## rhombohedral NaAgF6 in R-3
DFT (r2SCAN) results
effective mass of holes in the a–b plane: 5.2 m_e
mh* along c: 3.8 m_e

## monoclinic Ti9SnO20 in C2/m
DFT (r2SCAN) results
number of 3d electrons per titanium atom in filled states: 1.9
DOS-weighted average of E − E_VBM over occupied Ti 3d states: -3.67 eV
number of 5s electrons per tin atom in filled states: 0.6
DOS-weighted average of E − E_VBM over occupied Sn 5s states: -6.89 eV
number of 5p electrons per tin atom in filled states: 0.8
DOS-weighted average of E − E_VBM over occupied Sn 5p states: -4.50 eV

## orthorhombic Sr2Cu3Ge in Fmmm
DFT (r2SCAN) results
R(450 nm): 52 %
R(550 nm): 61 %
R(633 nm): 66 %
R(650 nm): 67 %

## orthorhombic BaPt2Ga4 in Immm
DFT (r2SCAN) results
barium 5d density of states at the Fermi energy per eV per barium atom: 0.30
platinum 5d density of states at the Fermi energy per eV per platinum atom: 0.25
gallium 4s density of states at the Fermi energy per eV per gallium atom: 0.038
gallium 4p density of states at the Fermi energy per eV per gallium atom: 0.30

## monoclinic LaCoAsO6 in C2
hybrid DFT (HSE06) results
computed band-gap energy: 2.87 eV

## TlGaI4 in P21/c
r2SCAN + spin-orbit coupling results
magnitude of the valence-band spin splitting: 0.00 meV
spin-splitting coefficient αVB: 0.00 eV Å
conduction-band spin splitting: 0.00 meV
spin-splitting coefficient αCB: 0.00 eV Å

## monoclinic CeScBr5 in P2_1/m
r2SCAN+rVV10 results
Ce local moment: 1.29 Bohr magnetons
Sc local moment: 0.36 Bohr magnetons

## trigonal NaLaEuF6 in P3
DFT (r2SCAN) results
energy above the convex hull: 0.0 meV atom⁻¹
cohesive energy: 5.43 eV per atom
volumetric mass density: 5.59 g/cm³

## cubic HfNiRhSn in F-43m
DFT (r2SCAN) results
ε2 at 3 eV excluding the intraband (Drude) term: 12
ε2 at 5 eV excluding the intraband (Drude) term: 16

## tetragonal Ta4FeP in P4/mcc
DFT (r2SCAN) results
maximum local spin magnetic moment μ_spin within a sphere: 1.39 Bohr magnetons

## orthorhombic Y3ScZn in Cmcm
DFT (r2SCAN) results
product of resistivity and electron mean free path along the least favourable axis: 93.2 ×10⁻¹⁶ Ω m²

## rhombohedral barium hexafluorozirconate in R-3
r2SCAN + spin-orbit coupling results
r2SCAN band gap with spin-orbit coupling: 7.41 eV

## hexagonal CaAs in P6_3/mmc
r2SCAN+rVV10 results
spectral position of the reflectivity minimum: 570 nm
R at the reflectance dip: 31 %

## monoclinic Bi2Te2S in P2_1/m
r2SCAN+rVV10 results
E_f: -0.24 eV per atom

## orthorhombic MgPd3Au2 in Cmmm
DFT (r2SCAN) results
palladium 4d density of states at the Fermi energy per eV per palladium atom: 0.18
gold 5d density of states at the Fermi energy per eV per gold atom: 0.11

## monoclinic BaZnMoF7 in P2_1/c
r2SCAN+U results
avg. Bader charge (Ba): 1.77 e
avg. Bader charge (Zn): 1.51 e
avg. Bader charge (Mo): 2.16 e
avg. Bader charge (F): -0.78 e

## tetragonal LiCu2AsS4 in I-42m
hybrid DFT (HSE06) results
computed band-gap energy: 1.70 eV

## SrGaSbO5 in C2/c
hybrid DFT (HSE06) results
computed minimum direct band gap: 4.14 eV
computed band gap with SOC: 4.13 eV
computed lowest direct bandgap including spin-orbit interaction: 4.15 eV

## tetragonal RbAu4TlP2 in I-4
r2SCAN+rVV10 shifted to the HSE06 gap results
refractive index perpendicular to the c axis at 589 nm: 4.13
real part of the refractive index for E ∥ c at 589 nm: 3.61

## AlB2-type ThNi2
DFT (r2SCAN) results
ħω_p: 4.62 eV
rms electron group velocity at EF: 3.66 ×10⁵ m/s
ρλ: 9.44 ×10⁻¹⁶ Ω m²
minimum plasma frequency: 4.54 eV
Drude plasma energy (maximum over directions): 4.79 eV
resistivity–mean free path product along the best axis: 9.43 ×10⁻¹⁶ Ω m²

## rhombohedral MnCo2Al4 in R-3m
DFT (r2SCAN) results
hyperbolic window width: 0.33 eV
mean imaginary dielectric constant ε₂ due to interband transitions at wavelengths of 800 to 2500 nm: 26

## monoclinic CeCuS2 in P2_1/c
DFT (r2SCAN) results
bulk modulus K: 74 GPa

## hexagonal Sc2Ni3Cu in P6_3/mmc
DFT (r2SCAN) results
L* value: 84
CIELAB a*: 3
b* value: 4
chroma (C*ab): 5

## KAgZrS3 in P21/m
r2SCAN shifted to the HSE06 gap results
static refractive index n(0): 2.48
ε∞: 6.13
index of refraction n for 589 nm light: 2.73
birefringence Δn at long wavelengths: 0.253
optical anisotropy Δn (589 nm): 0.376
direct optical absorption onset E_onset at 1 μm⁻¹: 2.34 eV